formula & space group & method & result & experimental value \\
\hline
NaCl-type MgSe & - & r2SCAN+rVV10 & theoretical density 4.23 g/cc; E_compound − E_competing phases -720 meV per atom; cohesive energy 3.73 eV per atom & density 4.2 g/cm³ (rock salt); MgSe (phase not stated): cohesive energy 662 kJ/mol (heats of formation) \\
orthorhombic Sr3Zn4Ga4 & Immm, #71 & r²SCAN & theoretical density 5.31 g/cc; E_compound − E_competing phases 29 meV per atom; cohesive energy 2.47 eV per atom; D(EF) 0.45 per eV per atom & - \\
orthorhombic TiRu7O16 & Immm, #71 & r²SCAN & theoretical density 6.65 g/cc; E_compound − E_competing phases 22 meV per atom; cohesive energy 5.36 eV per atom; D(EF) 0.31 per eV per atom & - \\
orthorhombic PbErCuSe3 & Pnma, #62 & r²SCAN & theoretical density 7.82 g/cc; E_compound − E_competing phases -7 meV per atom & PbErCuSe3 (orthorhombic): density 7.884 g/cm³ (X-ray) \\